With r2SCAN+rVV10, we obtain for Al2SeTe2 in Imm2 a mean on site force constant (Al) of 148 N/m, a mean on site force constant (Te) of 118 N/m and a mean on site force constant (Se) of 123 N/m.